[SevenNet-l3i5 (machine-learned potential)] trigonal NbRuMo in P3m1: B_0 = 197 GPa
[DFT (LDA)] tetragonal Rh3CuTi4 in P4/mmm: average DOS within approximately ±0.2 eV of the Fermi level = 1.107 states/eV per atom